DFT results

H-passivated Si(001)-(2×1) with −3.0% biaxial in-plane strain, neutral P atom on Si's site, cell cross-section 2.22 nm² parallel to the surface | HSE06-D3(BJ)//r2SCAN+rVV10 (remark: r2SCAN+rVV10 missed its lab check; its electronic state is in doubt) | segregation energy from the ninth atomic layer to the top atomic layer (negative if favourable): 0.29 eV | segregation energy from the ninth atomic layer to the second atomic layer (negative if favourable): 0.00 eV | segregation energy from the ninth atomic layer to the third atomic layer (between the dimer rows) (negative if favourable): 0.29 eV | segregation energy from the ninth atomic layer to the third atomic layer (under a dimer row) (negative if favourable): -0.11 eV | segregation energy from the ninth atomic layer to the fourth atomic layer (between the dimer rows) (negative if favourable): 0.18 eV | segregation energy from the ninth atomic layer to the fourth atomic layer (under a dimer row) (negative if favourable): -0.09 eV